{"compound": "W3Cr2N5", "space_group": "P-6m2", "method": "DFT-LDA", "density of states within about 0.4 eV of the Fermi energy [states/eV per atom]": 0.666}
{"compound": "La8AsTe4S3", "space_group": "R-3m", "method": "vdW-DF3-opt2", "density of states within about 0.4 eV of the Fermi energy [states/eV per atom]": 0.478}
{"compound": "Nb", "space_group": "Im-3m", "system": "Sb substituting for Nb, 1 in 54", "method": "DFT (PBEsol)", "density of states within about 0.4 eV of the Fermi energy [states/eV per atom]": 1.280}
{"compound": "Ta2Se", "space_group": "P4/nmm", "system": "Ru_Ta (13-fold site), substituted fraction x = 1/16", "method": "r2SCAN+rVV10+SOC", "density of states within about 0.4 eV of the Fermi energy [states/eV per atom]": 0.515}
{"compound": "Zr2Hf", "space_group": "P6/mmm", "system": "neutral Vac_Zr, 36 atoms/cell", "method": "HSE06 hybrid DFT", "density of states within about 0.4 eV of the Fermi energy [states/eV per atom]": 0.720}
{"compound": "Nb4GeSe8", "space_group": "P-1", "system": "neutral Ge-on-Nb antisite (site 1 of 2), 26-atom cell", "method": "rVV10", "density of states within about 0.4 eV of the Fermi energy [states/eV per atom]": 0.459}
{"compound": "Co6MnP4", "space_group": "P-6m2", "method": "HSE06 hybrid DFT", "density of states within about 0.4 eV of the Fermi energy [states/eV per atom]": 0.209, "spin polarization near the Fermi level [%]": 42.23, "largest atomic spin magnetic moment [μ_B]": 4.210}
{"compound": "cubic Ti2C", "system": "B_C, 6.25% B substitution", "method": "HSE06 hybrid DFT", "density of states within about 0.4 eV of the Fermi energy [states/eV per atom]": 0.350}
{"compound": "ordered Sn0.3Ge0.7", "space_group": "Imm2", "system": "neutral Vac_Sn (site 3 of 3), 30 atoms/cell", "method": "r2SCAN+SOC", "density of states within about 0.4 eV of the Fermi energy [states/eV per atom]": 0.241}
{"compound": "KV3Sb5", "space_group": "P6/mmm", "system": "As substituting for Sb (3-fold site), 1 in 15", "method": "HISS", "density of states within about 0.4 eV of the Fermi energy [states/eV per atom]": 0.412}
{"compound": "ordered W0.5Mo0.5Pt", "space_group": "P4/mmm", "system": "neutral Vac_Mo, 32 atoms/cell", "method": "HSE06 hybrid DFT", "remark": "doubtful: the average over energy may be far from the value at the Fermi level itself, and can even change the other way", "density of states within about 0.4 eV of the Fermi energy [states/eV per atom]": 0.521}
{"compound": "YZr3Al8", "space_group": "P3m1", "method": "r2SCAN meta-GGA", "density of states within about 0.4 eV of the Fermi energy [states/eV per atom]": 0.386}
{"compound": "Heusler TiCo2Al", "space_group": "Fm-3m", "system": "Y substituting for Ti, 1 in 8", "method": "DFT (PBEsol)", "density of states within about 0.4 eV of the Fermi energy [states/eV per atom]": 0.583, "spin polarization near the Fermi level [%]": 35.46, "M_tot per cell [μ_B]": 6.676, "largest atomic spin magnetic moment [μ_B]": 0.521}
{"compound": "Co12HfTiSi8", "space_group": "P-6m2", "method": "r2SCAN+rVV10", "density of states within about 0.4 eV of the Fermi energy [states/eV per atom]": 0.629}
{"compound": "Sn2Pt3NiLa4", "space_group": "Cm", "method": "DFT (PBEsol)", "density of states within about 0.4 eV of the Fermi energy [states/eV per atom]": 0.648, "excess enthalpy over a mechanical mixture of Cmmm La2Ni2Sn and Cmmm La2Pt2Sn [meV per atom]": -6.497}
{"compound": "Ag7Au4", "space_group": "P-6m2", "system": "neutral Vac_Au (10-fold site), 33 atoms/cell", "method": "HSE06 hybrid DFT", "density of states within about 0.4 eV of the Fermi energy [states/eV per atom]": 0.239}
{"compound": "Cu2Au4Ni", "space_group": "I4/mmm", "system": "neutral Vac_Ni, 28 atoms/cell", "method": "HSE06 hybrid DFT", "remark": "doubtful: the average over energy may be far from the value at the Fermi level itself, and can even change the other way", "density of states within about 0.4 eV of the Fermi energy [states/eV per atom]": 0.267}
{"compound": "ZnPdRh2Sc4", "space_group": "R-3m", "system": "neutral Pd_Rh, 32 atoms/cell", "method": "DFT (PBEsol)", "density of states within about 0.4 eV of the Fermi energy [states/eV per atom]": 0.613}
{"compound": "Al2PtCo", "space_group": "P21", "method": "PBEsol+SOC", "density of states within about 0.4 eV of the Fermi energy [states/eV per atom]": 0.644, "largest atomic spin magnetic moment [μ_B]": 0.611, "maximum absolute local orbital moment [μ_B]": 0.032}
{"compound": "SnTe2", "space_group": "P63mc", "system": "S_Te (site 1 of 2), substituted fraction x = 1/16", "method": "optB88-vdW", "remark": "doubtful: it relaxed to a cell whose proportions differ from the given one's by over 8%", "density of states within about 0.4 eV of the Fermi energy [states/eV per atom]": 0.643}
{"compound": "PdNb2", "space_group": "P4/nmm", "method": "HSE06 hybrid DFT", "density of states within about 0.4 eV of the Fermi energy [states/eV per atom]": 0.646}
{"compound": "WNb3HfC5", "space_group": "R3m", "method": "r2SCAN meta-GGA", "density of states within about 0.4 eV of the Fermi energy [states/eV per atom]": 0.312}
{"compound": "Au8Pd4Ca", "space_group": "C2/m", "system": "neutral O_i, 26 atoms/cell", "method": "HSE06 hybrid DFT", "remark": "doubtful", "density of states within about 0.4 eV of the Fermi energy [states/eV per atom]": 0.224}
{"compound": "Al2In2N3Sb", "space_group": "Pm", "system": "O_N (site 3 of 6), substituted fraction x = 1/12", "method": "HSE06 hybrid DFT", "density of states within about 0.4 eV of the Fermi energy [states/eV per atom]": 0.093}